When AgBiIn4Se8 (R3m) is calculated with r2SCAN+rVV10, the absorption cross section per particle volume (C_abs/V) for a small sphere immersed in water, 400 to 700 nm is 5.1 μm²/μm³ and the absorption cross section per particle volume (C_abs/V) for a small sphere immersed in water, 700 to 1350 nm is 1.1 μm²/μm³.
We ran r2SCAN on tetragonal Ba3MgIn2 (P4/mmm) and found that its absorption cross section per particle volume (C_abs/V) for a small sphere immersed in water, 400 to 700 nm is 34 μm²/μm³ and its absorption cross section per particle volume (C_abs/V) for a small sphere immersed in water, 700 to 1350 nm is 6.7 μm²/μm³.
We ran r2SCAN on tetragonal Nb2Zn (P42/mnm) and found that its absorption cross section per particle volume (C_abs/V) for a small sphere immersed in water, 400 to 700 nm is 13 μm²/μm³ and its absorption cross section per particle volume (C_abs/V) for a small sphere immersed in water, 700 to 1350 nm is 3.3 μm²/μm³.
When tetragonal BaLa4In5 (P4/mmm) is calculated with r2SCAN, the absorption cross section per particle volume (C_abs/V) for a small sphere immersed in water, 400 to 700 nm is 21 μm²/μm³ and the absorption cross section per particle volume (C_abs/V) for a small sphere immersed in water, 700 to 1350 nm is 4.5 μm²/μm³.
When rhombohedral Na6PtGe2 (R-3m) is calculated with r2SCAN, the absorption cross section per particle volume (C_abs/V) for a small sphere immersed in water, 400 to 700 nm is 13 μm²/μm³ and the absorption cross section per particle volume (C_abs/V) for a small sphere immersed in water, 700 to 1350 nm is 14 μm²/μm³.
When rhombohedral Fe6CoPd (R-3m) is calculated with r2SCAN, the absorption cross section per particle volume (C_abs/V) for a small sphere immersed in water, 400 to 700 nm is 16 μm²/μm³ and the absorption cross section per particle volume (C_abs/V) for a small sphere immersed in water, 700 to 1350 nm is 4.6 μm²/μm³.
We ran r2SCAN on Ba2Mg5Ag4 (Fmmm) and found that its absorption cross section per particle volume (C_abs/V) for a small sphere immersed in water, 400 to 700 nm is 27 μm²/μm³ and its absorption cross section per particle volume (C_abs/V) for a small sphere immersed in water, 700 to 1350 nm is 4.3 μm²/μm³.
When Ti3Pd4P4 (Pm) is calculated with r2SCAN, the absorption cross section per particle volume (C_abs/V) for a small sphere immersed in water, 400 to 700 nm is 14 μm²/μm³ and the absorption cross section per particle volume (C_abs/V) for a small sphere immersed in water, 700 to 1350 nm is 3.9 μm²/μm³.
We ran r2SCAN on cubic NiGaSb (F-43m) and found that its absorption cross section per particle volume (C_abs/V) for a small sphere immersed in water, 400 to 700 nm is 11 μm²/μm³ and its absorption cross section per particle volume (C_abs/V) for a small sphere immersed in water, 700 to 1350 nm is 6.3 μm²/μm³.
When orthorhombic Y4C2F (Imma) is calculated with r2SCAN, the absorption cross section per particle volume (C_abs/V) for a small sphere immersed in water, 400 to 700 nm is 17 μm²/μm³ and the absorption cross section per particle volume (C_abs/V) for a small sphere immersed in water, 700 to 1350 nm is 10 μm²/μm³.
When RuIrCu (P4/nmm) is calculated with r2SCAN, the absorption cross section per particle volume (C_abs/V) for a small sphere immersed in water, 400 to 700 nm is 7.6 μm²/μm³ and the absorption cross section per particle volume (C_abs/V) for a small sphere immersed in water, 700 to 1350 nm is 2.4 μm²/μm³.
We ran r2SCAN on tetragonal SmIr2Si2 (I4/mmm) and found that its absorption cross section per particle volume (C_abs/V) for a small sphere immersed in water, 400 to 700 nm is 18 μm²/μm³ and its absorption cross section per particle volume (C_abs/V) for a small sphere immersed in water, 700 to 1350 nm is 5.4 μm²/μm³.